Computed values

One NO molecule in amorphous phase of TiSi2O6 (at one cell's bottleneck, in a ring of 2 Ti, 4 Si and 6 O atoms, centred 1.88 Å from the nearest atom of the undisturbed glass, closest contact N to O 2.46 Å, at the transition state) was studied in r²SCAN+rVV10 (remark: a learned potential made the glass; the search can miss sites where the gas takes an electron or reacts), where its maximum guest harmonic frequency in the frozen-host approximation equals 1910 1/cm, its 2nd largest harmonic wavenumber of the guest species with the host immobilized equals 310 1/cm, its harmonic vibrational frequency of the guest's 3rd highest mode with the glass atoms frozen equals 260 1/cm, its 4th highest harmonic frequency of the guest (host atoms fixed) equals 180 1/cm and its 5th highest harmonic frequency of the guest (host atoms fixed) equals 180 1/cm.